Dy2FeGa8 (P4/mmm): calculated and measured properties

Lattice constant a
- calculated, PBE: 4.239 Å
- expt.: 4.229 Å (Ho2CoGa8 type)

Lattice constant c
- calculated, PBE: 11.19 Å
- expt.: 11.097 Å (Ho2CoGa8 type)